periclase (MgO), Pt_Mg / hybrid DFT (HSE06) / distance from the Pt atom to its nearest neighbour, O (charge -1) 2.24 Å / displacement of the Pt atom from the lattice site (charge -1) 0.00 Å / distance from the Pt atom to its nearest neighbour, O (charge -2) 2.02 Å / displacement of the Pt atom from the lattice site (charge -2) 0.87 Å
hexagonal La2O3 (space group P-3m1), interstitial Pt / DD-RSH-CAM / distance from the Pt atom to its nearest neighbour, O (charge +4) 2.05 Å / distance from the Pt atom to its nearest neighbour, O (charge +2) 2.00 Å / distance from the Pt atom to its nearest neighbour, O (charge 0) 2.03 Å
β-Ga2O3 (space group C2/m), Pt_Ga, Wyckoff letter i, multiplicity 4, bonded to 6 O, mean bond length 2.00 Å / hybrid DFT (HSE06) / distance from the Pt atom to its nearest neighbour, O (charge -1) 2.01 Å / displacement of the Pt atom from the lattice site (charge -1) 0.07 Å